DFT results

According to PBEsol, hexagonal Rb$_{2}$NaP (P6$_{3}$/mmc, no. 194) has a softest optical mode frequency at q = 0 (negative if unstable) of 52.70 cm⁻¹.
According to MACE-MPA-0 (machine-learned potential), monoclinic MgZnO$_{2}$ (Pm, no. 6) has a formation energy of -2.2 eV per atom.
At the SevenNet-l3i5 (machine-learned potential) level, monoclinic VMo$_{2}$Mn$_{6}$Si$_{3}$ (C2/m, no. 12) shows a formation energy of -0.3 eV per atom.
According to HSE06, monoclinic Na$_{2}$Li$_{2}$MgZnTe$_{4}$ (Cm, no. 8) (+1.2% uniaxial deformation along [010]) has a computed band gap of 2.0 eV.
At the MS-PBEl level, triclinic C$_{4}$H$_{4}$GaI$_{3}$N$_{2}$ (P$\bar{1}$, no. 2) (biaxially strained by -3.6% in the (010) plane) shows a computed minimum direct band gap of 2.521 eV.
At the PBEsol level, reidite (ZrSiO4) (I41/a) (at 12 GPa) shows a median optical transition energy of 9.574 eV.
According to PBEsol+SOC, tetragonal Fe$_{3}$GaZn$_{2}$ (P4/mmm, no. 123) (remark: doubtful) has a near-Fermi-level density of states (DOS, window half-width ≈ 0.2 eV) of 0.875 states/eV per atom.
According to HSE06, monoclinic In$_{2}$AlGa$_{5}$P$_{6}$As$_{2}$ (Pm, no. 6) (in the In$_{2}$AlGa$_{5}$P$_{6}$Sb$_{2}$ lattice) has a computed minimum direct band gap of 1.337 eV.
At the EAM (force field) level, cubic Pt$_{3}$Au (Pm$\bar{3}$m, no. 221) (remark: without LO-TO splitting) shows a highest optical phonon frequency at Γ of 148 cm⁻¹.
At the MACE-MPA-0 (machine-learned potential) level, tetragonal LaPd$_{2}$GeSb (P4/nmm, no. 129) shows a softest optical mode frequency at q = 0 (negative if unstable) of 37.01 cm⁻¹.
At the r2SCAN level, orthorhombic VFeIrNi (Pmmm, no. 47) (biaxially strained by -1% in the (001) plane) (remark: doubtful) shows a magnetization M of 0.4 μ_B/atom.
According to PBEsol, trigonal TiW$_{2}$CrN$_{4}$ (P3m1, no. 156) has a cell volume per atom of 9 Å³ per atom.
At the r²SCAN+D3(BJ) level, SiH3Br (Cmc21) shows a formation energy of -0.3 eV per atom.
According to HSE06+D3, monoclinic CuNCO (P2$_{1}$/m, no. 11) (biaxially strained by -0.75% in the (001) plane) has a cell parameter a of 3.487 Å, a unit cell dimension b of 5.643 Å, a c lattice constant of 5.877 Å, a D$_{calc}$ of 3.036 g/cm^3, a ⟨d$_{NN}$⟩ of 1.356 Å and a shortest center-to-vertex distance in the O coordination polyhedron of 1.179 Å.
According to PET-OMAD-S (machine-learned potential), cubic La$_{3}$RuSn (Pm$\bar{3}$m, no. 221) has a cell volume per atom of 31 Å³ per atom.
At the PBEsol level, hexagonal HfTi$_{3}$Sn$_{2}$ (P$\bar{6}$m2, no. 187) shows a near-Fermi-level density of states (DOS, window half-width ≈ 0.4 eV) of 0.885 states/eV per atom.